First-principles data

formula & space group & case & method & remark & result \\
\hline
MoCu3 & No. 123 & - & DFT (r2SCAN) & - & resistivity times mean free path, ρλ (in the basal plane) 6.804 10⁻¹⁶ Ω m²; resistivity times mean free path, ρλ (along c) 15.71 10⁻¹⁶ Ω m² \\
MgTaIr2 & No. 139 & - & DFT (r2SCAN) & - & resistivity times mean free path, ρλ (in the basal plane) 161.5 10⁻¹⁶ Ω m²; resistivity times mean free path, ρλ (along c) 5.795 10⁻¹⁶ Ω m² \\
MgRuAs & P4/nmm & - & DFT-PBEsol & - & resistivity times mean free path, ρλ (in the basal plane) 10.49 10⁻¹⁶ Ω m²; resistivity times mean free path, ρλ (along c) 28.53 10⁻¹⁶ Ω m²; Poisson's ratio (Hill average) 0.330; longitudinal speed of sound in a polycrystal 5.022 km/s; transverse speed of sound in a polycrystal 2.531 km/s; elastic Debye temperature 329.3 K \\
Ca2CoPtN & No. 123 & - & DFT (r2SCAN) & - & resistivity times mean free path, ρλ (in the basal plane) 85.96 10⁻¹⁶ Ω m²; resistivity times mean free path, ρλ (along c) 7.132 10⁻¹⁶ Ω m²; Poisson's ratio (Hill average) 0.287; longitudinal speed of sound in a polycrystal 4.904 km/s; transverse speed of sound in a polycrystal 2.682 km/s; elastic Debye temperature 345.0 K \\
hcp hafnium & No. 194 & - & DFT-PBEsol & - & resistivity times mean free path, ρλ (in the basal plane) 15.01 10⁻¹⁶ Ω m²; resistivity times mean free path, ρλ (along c) 11.54 10⁻¹⁶ Ω m² \\
TiAl3 & P4/mmm & - & DFT-PBEsol & - & resistivity times mean free path, ρλ (in the basal plane) 9.601 10⁻¹⁶ Ω m²; resistivity times mean free path, ρλ (along c) 9.784 10⁻¹⁶ Ω m² \\
NbRh2Al & No. 123 & - & r2SCAN+rVV10 & - & resistivity times mean free path, ρλ (in the basal plane) 8.256 10⁻¹⁶ Ω m²; resistivity times mean free path, ρλ (along c) 8.589 10⁻¹⁶ Ω m² \\
IrPd & No. 187 & - & DFT (r2SCAN) & - & resistivity times mean free path, ρλ (in the basal plane) 5.995 10⁻¹⁶ Ω m²; resistivity times mean free path, ρλ (along c) 3.902 10⁻¹⁶ Ω m² \\
HfPt2Zn & P4/mmm & - & DFT-PBEsol & - & resistivity times mean free path, ρλ (in the basal plane) 33.62 10⁻¹⁶ Ω m²; resistivity times mean free path, ρλ (along c) 5.188 10⁻¹⁶ Ω m²; Poisson's ratio (Hill average) 0.364; longitudinal speed of sound in a polycrystal 4.107 km/s; transverse speed of sound in a polycrystal 1.898 km/s; elastic Debye temperature 253.6 K \\
Hf2Co & No. 140 & - & DFT-PBEsol & - & resistivity times mean free path, ρλ (in the basal plane) 13.07 10⁻¹⁶ Ω m²; resistivity times mean free path, ρλ (along c) 13.53 10⁻¹⁶ Ω m²; Poisson's ratio (Hill average) 0.393 \\
ZnVN2 & No. 166 & on the lattice of MgVN2 & DFT-PBEsol & - & resistivity times mean free path, ρλ (in the basal plane) 6.364 10⁻¹⁶ Ω m²; resistivity times mean free path, ρλ (along c) 60.57 10⁻¹⁶ Ω m² \\
D022 MoNi3 & No. 139 & - & DFT (r2SCAN) & - & resistivity times mean free path, ρλ (in the basal plane) 6.557 10⁻¹⁶ Ω m²; resistivity times mean free path, ρλ (along c) 26.02 10⁻¹⁶ Ω m² \\
Ti2NbMg & P4/mmm & on the lattice of Ti2NbIn & DFT-PBEsol & - & resistivity times mean free path, ρλ (in the basal plane) 9.359 10⁻¹⁶ Ω m²; resistivity times mean free path, ρλ (along c) 10.96 10⁻¹⁶ Ω m² \\
LuHfZr2N & No. 123 & - & DFT-PBEsol & - & resistivity times mean free path, ρλ (in the basal plane) 10.84 10⁻¹⁶ Ω m²; resistivity times mean free path, ρλ (along c) 13.25 10⁻¹⁶ Ω m²; Poisson's ratio (Hill average) 0.273; longitudinal speed of sound in a polycrystal 4.766 km/s; transverse speed of sound in a polycrystal 2.664 km/s; elastic Debye temperature 332.6 K \\
TaPt & No. 123 & - & DFT (r2SCAN) & - & resistivity times mean free path, ρλ (in the basal plane) 8.385 10⁻¹⁶ Ω m²; resistivity times mean free path, ρλ (along c) 9.856 10⁻¹⁶ Ω m² \\
Zr2TiGa & No. 123 & - & DFT (r2SCAN) & - & resistivity times mean free path, ρλ (in the basal plane) 12.35 10⁻¹⁶ Ω m²; resistivity times mean free path, ρλ (along c) 12.36 10⁻¹⁶ Ω m² \\
PdAuSb2 & No. 164 & - & DFT (r2SCAN) & - & resistivity times mean free path, ρλ (in the basal plane) 11.27 10⁻¹⁶ Ω m²; resistivity times mean free path, ρλ (along c) 14.48 10⁻¹⁶ Ω m² \\
PdIn & No. 166 & - & AM05 & - & resistivity times mean free path, ρλ (in the basal plane) 12.34 10⁻¹⁶ Ω m²; resistivity times mean free path, ρλ (along c) 7.654 10⁻¹⁶ Ω m² \\
VTaNb & No. 156 & on the lattice of TiTaNb & DFT (r2SCAN) & - & resistivity times mean free path, ρλ (in the basal plane) 6.787 10⁻¹⁶ Ω m²; resistivity times mean free path, ρλ (along c) 5.793 10⁻¹⁶ Ω m² \\
SrMgZnAl2 & No. 119 & - & DFT-PBEsol & - & resistivity times mean free path, ρλ (in the basal plane) 15.48 10⁻¹⁶ Ω m²; resistivity times mean free path, ρλ (along c) 11.18 10⁻¹⁶ Ω m²; Poisson's ratio (Hill average) 0.258; longitudinal speed of sound in a polycrystal 4.997 km/s; transverse speed of sound in a polycrystal 2.852 km/s; elastic Debye temperature 333.6 K \\
hcp indium & No. 194 & - & DFT (LDA) & - & resistivity times mean free path, ρλ (in the basal plane) 8.072 10⁻¹⁶ Ω m²; resistivity times mean free path, ρλ (along c) 6.563 10⁻¹⁶ Ω m² \\
HfTa2 & No. 187 & on the lattice of HfZr2 & DFT (r2SCAN) & - & resistivity times mean free path, ρλ (in the basal plane) 8.809 10⁻¹⁶ Ω m²; resistivity times mean free path, ρλ (along c) 18.41 10⁻¹⁶ Ω m² \\
Sr2CaAg3 & No. 123 & - & DFT-PBEsol & - & resistivity times mean free path, ρλ (in the basal plane) 10.88 10⁻¹⁶ Ω m²; resistivity times mean free path, ρλ (along c) 12.78 10⁻¹⁶ Ω m²; Poisson's ratio (Hill average) 0.311; longitudinal speed of sound in a polycrystal 3.152 km/s; transverse speed of sound in a polycrystal 1.652 km/s; elastic Debye temperature 183.6 K \\
ScRhPt2 & No. 123 & - & DFT (r2SCAN) & - & resistivity times mean free path, ρλ (in the basal plane) 7.833 10⁻¹⁶ Ω m²; resistivity times mean free path, ρλ (along c) 7.639 10⁻¹⁶ Ω m² \\
AuAg2Sn & No. 123 & - & DFT (r2SCAN) & - & resistivity times mean free path, ρλ (in the basal plane) 9.430 10⁻¹⁶ Ω m²; resistivity times mean free path, ρλ (along c) 10.32 10⁻¹⁶ Ω m² \\
Sc3RuAg2 & P4/mmm & - & DFT-PBEsol & - & resistivity times mean free path, ρλ (in the basal plane) 12.33 10⁻¹⁶ Ω m²; resistivity times mean free path, ρλ (along c) 9.419 10⁻¹⁶ Ω m²; Poisson's ratio (Hill average) 0.325; longitudinal speed of sound in a polycrystal 4.876 km/s; transverse speed of sound in a polycrystal 2.482 km/s; elastic Debye temperature 315.2 K \\
ZrAu & No. 123 & - & N12 & - & resistivity times mean free path, ρλ (in the basal plane) 5.489 10⁻¹⁶ Ω m²; resistivity times mean free path, ρλ (along c) 7.845 10⁻¹⁶ Ω m² \\
TiRuPdGa & No. 119 & on the lattice of ZrRuPdGa & DFT-PBEsol & doubtful: two programs disagree under PBEsol & resistivity times mean free path, ρλ (in the basal plane) 102.3 10⁻¹⁶ Ω m² \\
Y3PTe2 & No. 164 & - & DFT-PBEsol & - & resistivity times mean free path, ρλ (in the basal plane) 19.18 10⁻¹⁶ Ω m²; resistivity times mean free path, ρλ (along c) 21.04 10⁻¹⁶ Ω m²; Poisson's ratio (Hill average) 0.268; longitudinal speed of sound in a polycrystal 4.662 km/s; transverse speed of sound in a polycrystal 2.626 km/s; elastic Debye temperature 293.7 K \\
LaIr2Al2B & No. 123 & - & DFT-PBEsol & - & resistivity times mean free path, ρλ (in the basal plane) 15.36 10⁻¹⁶ Ω m²; resistivity times mean free path, ρλ (along c) 21.72 10⁻¹⁶ Ω m²; Poisson's ratio (Hill average) 0.281; longitudinal speed of sound in a polycrystal 5.108 km/s; transverse speed of sound in a polycrystal 2.820 km/s; elastic Debye temperature 367.1 K \\
Sr2Rh3Zn & No. 166 & - & DFT-PBEsol & - & resistivity times mean free path, ρλ (in the basal plane) 16.08 10⁻¹⁶ Ω m²; resistivity times mean free path, ρλ (along c) 48.32 10⁻¹⁶ Ω m²; Poisson's ratio (Hill average) 0.336; longitudinal speed of sound in a polycrystal 4.350 km/s; transverse speed of sound in a polycrystal 2.160 km/s; elastic Debye temperature 272.6 K \\
Ti2HfZn & No. 139 & on the lattice of Ti2NbZn & DFT-PBEsol & - & resistivity times mean free path, ρλ (in the basal plane) 20.55 10⁻¹⁶ Ω m²; resistivity times mean free path, ρλ (along c) 24.15 10⁻¹⁶ Ω m² \\